the learned potential PET-MAD (on structures that it relaxed and DFT didn't) predicts that LiZnPS4 (lithium zinc thiophosphate) in P-42c (ion: Li, by: interstitial) has a MLIP-predicted Em(Li_i) of 0.32 eV and a 3D migration barrier of interstitial Li (machine-learning potential) of 0.77 eV.